Simulation summary

Crystal	Symmetry	System	Method	Result
MnP-type PtSi	-	tungsten replacing platinum, 1 out of 16	GGA-PBEsol	ΔE_sub 1.32 eV
TiNi2Si6	P-3m1	neutral Si vacancy (next to 1 Ni, 3 Si and 3 Ti), 36-atom cell, from the pure elements	PET-OMat-S (machine-learned potential)	formation enthalpy 1.50 eV